Simulation summary

When C₂₀H₂₀MnN₆O₁₀ (P-1) is calculated with r2SCAN + SOC, the magnetic anisotropy constant is 0.0077 MJ/m³ and the magnetic anisotropy energy is 0.026 meV per magnetic atom.

When ScNi₂Si₃ (I4/mmm) is calculated with r2SCAN + SOC, the magnetic anisotropy constant is 0.039 MJ/m³ and the magnetic anisotropy energy is 0.021 meV per magnetic atom.

We ran r2SCAN + SOC on NbCoCuAl (F-43m) and found that its magnetic anisotropy constant is -0.31 MJ/m³ and its magnetic anisotropy energy is -0.10 meV per magnetic atom.

We ran r2SCAN + SOC on CoAgZn6 (P-6m2) and found that its magnetic anisotropy constant is 0.11 MJ/m³ and its magnetic anisotropy energy is 0.075 meV per magnetic atom.